According to r2SCAN+rVV10, the MnIr(110) (P4/mmm)/InSe(0001) (P-6m2) interface (remark: this method failed a lab check: work of separation) has a work of separation of 1.25 J/m². At the r2SCAN with HSE06 band edges level, In3Mo in contact with Al2O3 (remark: a learned potential made the glass; doubtful) shows a hole barrier of 4.426 eV. According to r2SCAN+rVV10, the TaNi3(010) (Pmmn)/PbPo(111) (Fm-3m) interface (remark: this method failed a lab check: work of separation) has a work of separation of 2.04 J/m². According to DFT-HSE06, InGaP2(100) (P-4m2) [zincblende (110)] on top of Ga2AsP(100) (P-4m2) [zincblende (110)] (remark: not checked against measurements) has a valence offset (film less substrate) of -0.15 eV and a conduction offset (film less substrate) of -0.12 eV. According to r2SCAN+rVV10, Pm-3m SrTl(100) on Pmn21 Cu2MgSiSe4(010) has a shortest distance across of 2.79 Å and an interface dipole of -1.16 eV. According to r2SCAN+rVV10 with HSE06 band edges, R-3c InF3(10-14) on F-43m CdSe(110) has a valence offset (film less substrate) of -4.73 eV and a conduction offset (film less substrate) of 0.32 eV. According to DFT-HSE06, Zn substituting for Ga at the Pt(001)/GaN(0001) interface (1.42×10¹⁴ cm⁻²) (remark: a lone dopant may differ; an idealized interface; the same calculation in r2SCAN failed its lab check on Si and Ge) has an energy relative to the main interface site (in place of Ga, in the interior of GaN) of 0.98 eV, an energy relative to the main interface site (in place of Ga, in the third atomic layer of GaN) of 0.34 eV and an energy relative to the main interface site (in place of Ga, in the first atomic layer of GaN) of 0.00 eV. At the r2SCAN+rVV10 level, P63/mmc BN(0001) on P21/c As2Se3(010) shows a work of separation of 0.29 J/m², a shortest distance across of 3.21 Å and an interface dipole of -0.23 eV.